First-principles data

We ran r2SCAN on rhombohedral Y2Au4Al (#166) and found that its permittivity at 633 nm (ε1) is -3.3 and its permittivity at 633 nm (ε2) is 13.
We ran r2SCAN on Cu2Au2Zn7 (C2/m) and found that its permittivity at 633 nm (ε1) is -12 and its permittivity at 633 nm (ε2) is 26.
When anti-ThCr2Si2-type Ce2BiO2 is calculated with r2SCAN, the permittivity at 633 nm (ε1) is 4.1 and the permittivity at 633 nm (ε2) is 4.8.
We ran r2SCAN on HfNi4Cu (F-43m) and found that its permittivity at 633 nm (ε1) is -14 and its permittivity at 633 nm (ε2) is 25.
When triclinic Zr2NiAl (#2) is calculated with r2SCAN, the permittivity at 633 nm (ε1) is -3.6 and the permittivity at 633 nm (ε2) is 20.
We ran r2SCAN on orthorhombic ScCoNi (#74) and found that its permittivity at 633 nm (ε1) is -7.1 and its permittivity at 633 nm (ε2) is 26.
When La2RhPdAu (P21/m) is calculated with r2SCAN, the permittivity at 633 nm (ε1) is 2.9 and the permittivity at 633 nm (ε2) is 17.
When tetragonal Ca2MgAu2 (#127) is calculated with r2SCAN, the permittivity at 633 nm (ε1) is -15 and the permittivity at 633 nm (ε2) is 11.
We ran r2SCAN on La3Y4S8 (C2/m) and found that its permittivity at 633 nm (ε1) is -0.77 and its permittivity at 633 nm (ε2) is 1.8.
When tetragonal CaPd8Cu4 (#139) is calculated with r2SCAN, the permittivity at 633 nm (ε1) is -3.4 and the permittivity at 633 nm (ε2) is 20.
When Pd8B2Sb (C2/m) is calculated with r2SCAN, the permittivity at 633 nm (ε1) is -7.4 and the permittivity at 633 nm (ε2) is 17.
When orthorhombic ScAl5 (#65) is calculated with r2SCAN, the permittivity at 633 nm (ε1) is -17 and the permittivity at 633 nm (ε2) is 42.